| compound | space group | method | remark | total magnetic moment per atom [μB/atom] |
|---|---|---|---|---|
| germanium-II | - | r2SCAN meta-GGA | - | 0.00 |
| trigonal ZnGeTe2 | P3m1 | r2SCAN meta-GGA | - | 0.00 |
| 413 MAX phase AlTi4N3 | - | r2SCAN meta-GGA | - | 0.00 |
| monoclinic Na2Nb4O11 | C2 | r2SCAN meta-GGA | - | 0.00 |
| hexagonal Y2Tc3Ru | P6_3/mmc | r2SCAN meta-GGA | - | 0.00 |
| monoclinic K4AgPbBi2 | Pm | r²SCAN+rVV10 | - | 0.00 |
| NdZnSbO | P4/nmm | HSE06 hybrid DFT | 4f moments left out | 0.00 |
| orthorhombic BaSi6 | Cmcm | r²SCAN+rVV10 | - | 0.00 |
| trigonal KLiSiF6 | P312 | r2SCAN meta-GGA | - | 0.00 |
| tetragonal Zr5Te4 | I4/m | r2SCAN meta-GGA | - | 0.00 |
| orthorhombic Tl2Ni2VS4 | C222 | DFT (PBEsol) | the magnetic order is undecided | 0.08 |
| tetragonal RuGaAl | P4/nmm | r2SCAN meta-GGA | - | 0.00 |